Calculated properties

hexagonal CaCu2Ga3 (P6/mmm, No. 191) was studied in vdW-DF2, where its volume equals 19.3 Å³ per atom.
monoclinic La2AlNiO6 (C2/m, No. 12) was studied in GGA-PBEsol, where its volume equals 11.0 Å³ per atom.
Within MACE-MPA-0 (machine-learned potential), CsRbK2CdAs2 (R3m) is found to have a volume of 43.6 Å³ per atom.
Hg2SeS (Cmmm) was studied in mBEEF, where its volume equals 29.3 Å³ per atom.